| compound | symmetry | functional | result |
|---|---|---|---|
| Hf4FeN2 | Cmcm | r2SCAN | energy width of the hyperbolic regime 0.00 eV; chroma in the L*a*b* color space 2; L* value 72; a* (redness/greenness) 2; b* -0.3; minimum plasma energy over polarizations 1.16 eV |
| ErCoC | P42/mmc | r2SCAN | energy width of the hyperbolic regime 0.00 eV; chroma in the L*a*b* color space 4; L* value 75; a* (redness/greenness) -2; b* 4; flat-surface solar absorptance 50 % |
| DyZn5 | P6/mmm | r2SCAN | energy width of the hyperbolic regime 0.00 eV; chroma in the L*a*b* color space 1; L* value 78.6; a* (redness/greenness) -1; b* 1; minimum plasma energy over polarizations 5.07 eV |
| Ho10Tl3Bi3 | P-62m | r2SCAN+rVV10 | energy width of the hyperbolic regime 0.00 eV; chroma in the L*a*b* color space 1; L* value 75.1; a* (redness/greenness) 0.00; b* 1; minimum plasma energy over polarizations 1.23 eV |
| TaW7 | P4/mmm | r2SCAN+rVV10 | energy width of the hyperbolic regime 0.00 eV; chroma in the L*a*b* color space 3; L* value 79; a* (redness/greenness) 2; b* 2; minimum plasma energy over polarizations 6.38 eV |
| HfZn3 | P63/mmc | r2SCAN+rVV10 | energy width of the hyperbolic regime 0.00 eV; chroma in the L*a*b* color space 3; L* value 79; a* (redness/greenness) 0.00; b* 3; minimum plasma energy over polarizations 4.42 eV |
| Pd13B2 | P-1 | r2SCAN | energy width of the hyperbolic regime 0.00 eV; chroma in the L*a*b* color space 3; L* value 82; a* (redness/greenness) 1; b* 3; minimum plasma energy over polarizations 4.12 eV |
| Ti5ON4 | Immm | r2SCAN | energy width of the hyperbolic regime 0.00 eV; chroma in the L*a*b* color space 17; L* value 89; a* (redness/greenness) -1; b* 17; minimum plasma energy over polarizations 6.67 eV |